15R-CSi, under biaxial strain of +1.6% in the (11-20) plane | MACE-MPA-0 (machine-learned potential) | E_strained − E_unstrained 8.544 meV/atom | direction-averaged in-plane stress σip (positive for tension) 7.947 GPa
BaLaAu2Sn2 (P-3m1), +0.5% uniaxial strain along [0001] | SevenNet-0 (machine-learned potential) | E_strained − E_unstrained 0.056 meV/atom | uniaxial stress (tension positive) 0.124 GPa
Ba2Ca6La3Sr (#107), (110) plane strained biaxially by +3%, remaining dimensions unchanged | CHGNet 0.3.0 (machine-learned potential) | E_strained − E_unstrained 8.041 meV/atom | direction-averaged in-plane stress σip (positive for tension) 0.921 GPa
Ti2Sn (P63/mmc), -1.5% biaxial strain in the (0001) plane | HSE12 | E_strained − E_unstrained 9.011 meV/atom | direction-averaged in-plane stress σip (positive for tension) -5.536 GPa